DFT results

HSE06 hybrid DFT predicts that a B antisite on the N site (BN) in hexagonal BN (at the measured lattice, charge -1, spin 1/2, about C3v symmetry, nucleus: B with 2 N at 1.46 Å and 1 B at 1.57 Å, 1.57 Å from the atom with the most spin, mean of 3 alike) (remark: in a test radical the isotropic part was over 25% off the all-electron value) has an isotropic component of the boron-11 hyperfine interaction of -13.8 MHz and an axial part b of the boron-11 hyperfine tensor (where A∥ = a + 2b) of 5.63 MHz.